Computed values

We ran GGA-PBEsol on FePtSe4 (P21/c) (remark: doubtful) and found that its enthalpy of formation is -0.33 eV atom⁻¹.

We ran PET-OMat-S (machine-learned potential) on Mg$_4$LaAl$_3$ (P4/mmm, No. 123) and found that its enthalpy of formation is -0.12 eV atom⁻¹.

When Ni2Si (Pnma) is measured, the formation enthalpy is -139 kJ/mol. When theta-Ni$_2$Si is calculated with GGA-PBEsol, the enthalpy of formation is -0.58 eV atom⁻¹.

When Ga3AlBSb5 (R3m) is calculated with r²SCAN, the enthalpy of formation is -0.02 eV atom⁻¹.

We ran PET-OMAD-S (machine-learned potential) on MgAuBi (P6$_3$/mmc, No. 194) and found that its enthalpy of formation is -0.15 eV atom⁻¹.

When CdPb4Te2Se3 (Cm) is calculated with WC (remark: doubtful: it includes the strain energy of another functional's geometry), the enthalpy of formation is -0.46 eV atom⁻¹.

When C$_8$H$_{10}$O$_4$ (P2$_1$, No. 4) is calculated with r2SCAN+D3(BJ)-ATM, the enthalpy of formation is -0.44 eV atom⁻¹.

When Co$_2$Pt$_6$Ni (Fmmm, No. 69) is calculated with GGA-PBEsol, the enthalpy of formation is -0.09 eV atom⁻¹.

We ran AM05 on LaAu$_2$Cu$_2$ (I4/mmm, No. 139) and found that its enthalpy of formation is -0.25 eV atom⁻¹.

When SnHgSe2 (Cm) is calculated with WC (remark: doubtful: it includes the strain energy of another functional's geometry), the enthalpy of formation is -0.18 eV atom⁻¹.

When GePbC (P$\bar{3}$m1, No. 164) is calculated with SevenNet-l3i5 (machine-learned potential) (remark: doubtful: it includes the strain energy of another functional's geometry), the enthalpy of formation is 0.83 eV atom⁻¹.

When InNiSb (F-43m) is calculated with OFR2, the enthalpy of formation is -0.20 eV atom⁻¹.

We ran GGA-PBE on DyCo4Pb4Sn2 (I-42m) and found that its enthalpy of formation is -0.01 eV atom⁻¹.

We ran r²SCAN on RuTa$_3$ (P2$_1$/m, No. 11) and found that its enthalpy of formation is -0.22 eV atom⁻¹.

We ran HSE on TiCrIr6 (P4/mmm) (remark: doubtful: it includes the strain energy of another functional's geometry) and found that its enthalpy of formation is -0.49 eV atom⁻¹.

When ordered SnS$_{0.75}$Se$_{0.25}$ (Amm2, No. 38) is calculated with rev-vdW-DF2, the enthalpy of formation is -0.55 eV atom⁻¹.